Crystal	Symmetry	System	Functional	Remark	Result
MgSc(CN2)N	#160	-	DFT-r2SCAN	without LO-TO splitting	maximum zone-center phonon frequency (no LO-TO splitting) 2187 cm⁻¹
LiYMgWN4	#33	-	DD-r2SCANH with spin-orbit coupling	-	Eg^dir − Eg (DD-r2SCANH) 0.26 eV
Rh4Pd6CdSi5	#6	-	DFT-PBEsol	-	phonon contribution to the resistivity at T = 300 K along the best-conducting axis 29.24 μΩ-cm; ρ_max/ρ_min over crystal directions 2.16; resistivity due to phonon scattering at 77 K, calculated with Ziman's formula 6.34 μΩ-cm; temperature coefficient of the phonon-limited resistivity at 300 K 0.361 % per K; electron momentum relaxation time at 300 K (Drude model) 18.7 fs; plasma frequency (PBEsol) 2.69 eV
MgIrB4	#55	-	DFT-r2SCAN	-	K0 225 GPa
PbBiFeTiO6	#146	-	r2SCAN+U	-	K0 105 GPa
PtS2	#166	(0001) face	r2SCAN+D4	-	ionization energy 6.22 eV
Li3AgPb2Te4	P3m1	-	r2SCAN+rVV10	-	density 6.34 g/cm^3; E_hull (compound itself excluded from the hull) 16 meV per atom; E_coh 3.15 eV per atom
HfAl4C4	#166	temperature: 300	Boltzmann equation in the hybrid HSE06	-	average lattice thermal conductivity at 300 K from the Boltzmann transport equation (HSE06) 21.04 W/(m K); smallest principal value of the HSE06 BTE lattice thermal conductivity tensor at 300 K 9.74 W/(m K); max/min LTC anisotropy at 300 K (DFT-HSE06 + BTE) 2.74; mean ratio of phonon linewidth to phonon frequency at 300 K from the Boltzmann equation with HSE06 force constants 1.01 %; relative coherence contribution to the lattice thermal conductivity at 300 K (BTE, HSE06) 1.42 %
ordered AgGa0.5Al0.5Te2	#121	temperature: 300	Boltzmann equation in PET-MAD, on a structure that the potential relaxed and DFT didn't	-	relative coherence contribution to the lattice thermal conductivity at 300 K (BTE, machine-learned potential) 2.77 %; 4ph share of the total scattering rate of heat-carrying phonons at 300 K (phonon BTE with an ML potential) 20.6 %; phonon MFP at 50% of cumulative κL at 300 K from the Boltzmann transport equation with an MLIP 59.2 nm; lattice thermal conductivity κa at 300 K (Boltzmann transport, ML potential) 3.18 W/(m K); phononic thermal conductivity κph parallel to the crystallographic b axis at 300 K from the BTE with a machine learning potential (MLP) 3.18 W/(m K); lattice thermal conductivity along [001] at 300 K obtained by solving the BTE with MLIP force constants 2.42 W/(m K)
ScPtZn	#63	(021) face	DFT-r2SCAN	-	E_vac − EF 3.38 eV
PbSi2O6	#162	-	r2SCAN+rVV10	-	cell volume per atom 9.6 Å3/atom
PtAg2H2	#63	-	r2SCAN+D4	-	net spin moment 0.00 μ_B/atom
Sc2SbTe	#194	-	DFT-r2SCAN	-	formation energy -1.27 eV per atom
ZnGa2GeN4	#82	-	DFT-r2SCAN	-	r2SCAN high-frequency relative permittivity 5.60
Sr4Al7Si16	#218	-	DFT-r2SCAN	-	frequency of the lowest-lying optical mode 36 cm⁻¹; maximum zone-center phonon frequency without the nonanalytic correction 437 cm⁻¹; ν(Sr) for oscillation in unison with its own images 70 cm⁻¹
MgTiN2	R-3m	-	DFT-r2SCAN	-	maximum zone-center phonon frequency without the nonanalytic correction 698 cm⁻¹
Sc5O4N	#87	spin-orbit: if heavy	isotropic Eliashberg theory in r2SCAN	-	superconducting critical temperature Tc (isotropic Migdal–Eliashberg, r2SCAN, with any spin–orbit coupling correction) 6.3 K
Be2TeSe	I-42d	temperature: 300	DFT-r2SCAN	-	κL,c(300 K) from DFT (r2SCAN) + phonon BTE 43.59 W/(m K); lattice thermal conductivity enhancement on isotopic purification at 300 K (r2SCAN) 54.9 %
Li2MgMo6CN8	#160	-	DFT-r2SCAN	-	cell volume per atom 9.7 Å3/atom
CuNiMn2O6	#1	-	r2SCAN+U	-	maximum magnetic moment on an individual atom 2.60 Bohr magnetons; net magnetization 0.37 T; lowest energy among non-FM spin configurations, referenced to FM -61 meV per magnetic atom
Sc3Sb2Te	#63	spin-orbit: if heavy	Ziman's formula (on r2SCAN's electron-phonon coupling, with PBEsol's spin-orbit correction)	-	phonon-limited TCR at 300 K (r2SCAN, including any SOC correction) 0.373 % per K
InO	I4/mmm	temperature: 900, bands: hse06, carriers: electrons, doping: 19	perturbation theory (r2SCAN)	-	high-frequency dielectric constant used as input to AMSET 5.3
Sr6Y2O9	P-3m1	-	r2SCAN+rVV10	-	cell volume per atom 15.9 Å3/atom
RhBO3	R-3c	temperature: 300	DFT-r2SCAN	-	r2SCAN Boltzmann-transport lattice thermal conductivity κl along the best-conducting direction at 300 K 65.65 W/(m K); average lattice thermal conductivity κL at 300 K without isotope scattering (Boltzmann transport equation, r2SCAN) 63.47 W/(m K); 4ph scattering rate Γ_4ph normalised by the total rate for heat-carrying modes at 300 K (BTE with r2SCAN force constants) 3.0 %; mean free path above which phonons carry half of the heat at 300 K (Boltzmann transport, r²SCAN) 154.3 nm; phononic thermal conductivity κph parallel to the crystallographic a axis at 300 K from the BTE at the r2SCAN level 65.65 W/(m K); b-axis κl at T = 300 K obtained by solving the BTE with the r²SCAN functional 65.65 W/(m K)